DFT results

schafarzikite (FeSb2O4) was studied in r2SCAN+U, where its CBM effective mass equals 1.20 m0.

Within r2SCAN+rVV10, orthorhombic Au1 Ba1 Ce1 Se3 in Cmcm is found to have a CBM effective mass of 1.60 m0.

Within r2SCAN+rVV10, tetragonal Au1 Cl2 Cs4 I1 in I4/mmm is found to have a CBM effective mass of 1.10 m0.

orthorhombic C2H2AgClN2S2 in P212121 was studied in r2SCAN+rVV10, where its CBM effective mass equals 3.40 m0.

tetragonal Cs3 Po2 Rb1 in P-4m2 was studied in r2SCAN+rVV10, where its CBM effective mass equals 0.30 m0.

Within r2SCAN+rVV10, trigonal At2 Ca2 Te1 in P-3m1 is found to have a CBM effective mass of 0.55 m0.

monoclinic As2 B1 K2 Na1 in C2/m was studied in r2SCAN+rVV10, where its CBM effective mass equals 1.00 m0.

trigonal Ba3 Cr1 Np2 O9 in P-3m1 was studied in DFT-r2SCAN, where its CBM effective mass equals 14.00 m0.

Within DFT-r2SCAN, monoclinic Ga1 Np1 O5 Pb1 in C2/c is found to have a CBM effective mass of 4.00 m0.

monoclinic Br6 H2 Ir1 in C2/c was studied in r2SCAN+rVV10, where its CBM effective mass equals 13.00 m0.

Within r2SCAN+U, triclinic F9 O3 V4 in P1 is found to have a CBM effective mass of 16.00 m0.

orthorhombic Al4 Ca1 O7 in Pmn21 was studied in DFT-r2SCAN, where its CBM effective mass equals 0.47 m0.